Q: What does harmonic transition-state theory on optB88-vdW//rev-vdW-DF2 give for the elementary step (CH$_3$)$_3$CNH$_2$* → CH$_3$C(CH$_2$)(CH$_3$)NH$_2$* + H* on NH-covered Ru(0001) with 7.9 preadsorbed NH per nm² (simulation cell of 1.02 nm² in the surface plane) (remark: the same calculation in rev-vdW-DF2 missed its lab check on clean surfaces' barriers; the layer rearranges into a higher form than its reference, and a lower one may exist; may be too fast, as any rise to the separated fragments isn't counted)?
A: The log10 of the forward rate coefficient in s⁻¹ at 200 °C is 3.9, the log10 of the forward rate coefficient in s⁻¹ at 300 °C is 5.4 and the log10 of the forward rate coefficient in s⁻¹ at 400 °C is 6.5.

Q: What does harmonic transition-state theory on RPBE//rev-vdW-DF2 give for the reaction RhCp(CO)2* → RhCp(CO)* + CO* on Rh(211) precovered with 7.3 CO per nm² (simulation cell of 1.78 nm² in the surface plane) (remark: may be too fast, as any rise to the separated fragments isn't counted)?
A: The log10 of the forward rate coefficient in s⁻¹ at 200 °C is 11.7, the log10 of the forward rate coefficient in s⁻¹ at 300 °C is 11.9, the log10 of the forward rate coefficient in s⁻¹ at 400 °C is 12.1 and the decadic logarithm of the reactive sticking coefficient at 300 °C in the absence of blocking by the layer is -6.1.

Task: estimate the harmonic transition-state theory on rev-vdW-DF2 result for the bond scission of adsorbed CH$_2$CHCH(CH$_2$)O that gives CH$_2$CHCHCH$_2$* and O* on iridium (100) (remark: this method missed its lab check on barriers).
Answer: log10 of the forward rate coefficient in s⁻¹ at 200 °C 7.1, log10 of the forward rate coefficient in s⁻¹ at 300 °C 8.3, log10 of the forward rate coefficient in s⁻¹ at 400 °C 9.1 and 300 °C reverse rate constant per site at unit coverages, log10(k/s⁻¹) 1.8

Task: estimate the harmonic transition-state theory on r2SCAN+rVV10//rev-vdW-DF2 result for bond cleavage in adsorbed MoBr$_3$ yielding MoBr$_2$* + Br* on the Mo/Si termination of tetragonal MoSi$_2$(110) (remark: the same calculation in rev-vdW-DF2 missed its lab check on barriers; no saddle, and the path may rise further).
Answer: log10 of the forward rate coefficient in s⁻¹ at 200 °C 12.2, log10 of the forward rate coefficient in s⁻¹ at 300 °C 12.5, log10 of the forward rate coefficient in s⁻¹ at 400 °C 12.7 and 300 °C reverse rate constant per site at unit coverages, log10(k/s⁻¹) 13.1

Task: estimate the harmonic transition-state theory on RPBE//rev-vdW-DF2 result for the ALD surface step MoCl$_5$* + Al* → MoCl$_4$* + AlCl* on Mo(110) with 14.3 nm⁻² of preadsorbed Al (simulation cell of 1.12 nm² in the surface plane) (remark: it may split as it lands; a lower path, on which other bonds change too, may exist; may be too fast, as any rise to the separated fragments isn't counted).
Answer: log₁₀(k$_1$/s⁻¹), forward step, per site with θ = 1 for each adsorbed reactant, T = 200 °C 5.4, log₁₀(k$_1$/s⁻¹), forward step, per site with θ = 1 for each adsorbed reactant, T = 300 °C 6.8 and log₁₀(k$_1$/s⁻¹), forward step, per site with θ = 1 for each adsorbed reactant, T = 400 °C 7.8

Task: estimate the harmonic transition-state theory on rev-vdW-DF2 result for the reaction H2* → 2 H* on Si-terminated PtSi(011) (axes b < a < c) precovered with 5.1 CH3 per nm² (1.58 nm² cell) (remark: this method missed its lab check on clean surfaces' barriers).
Answer: log10 of the forward rate coefficient in s⁻¹ at 200 °C 2.4, log10 of the forward rate coefficient in s⁻¹ at 300 °C 3.6, log10 of the forward rate coefficient in s⁻¹ at 400 °C 4.5, 300 °C reverse rate constant per site at unit coverages, log10(k/s⁻¹) 8.0 and decadic logarithm of the reactive sticking coefficient at 300 °C in the absence of blocking by the layer -8.1

Task: estimate the harmonic transition-state theory on RPBE//rev-vdW-DF2 result for the reaction HCl* → Cl* + H* on Si-terminated CoSi$_2$(111) precovered with 9.9 Cl per nm² (simulation cell of 1.12 nm² in the surface plane) (remark: the surface itself rearranges; the layer rearranges into a lower form than its reference; the layer has a lower arrangement that the search missed; counts from the reactant's rearranged layer; may include a further rebuilding of the surface).
Answer: log10 of the forward rate coefficient in s⁻¹ at 200 °C -5.5, log10 of the forward rate coefficient in s⁻¹ at 300 °C -2.6 and log10 of the forward rate coefficient in s⁻¹ at 400 °C -0.6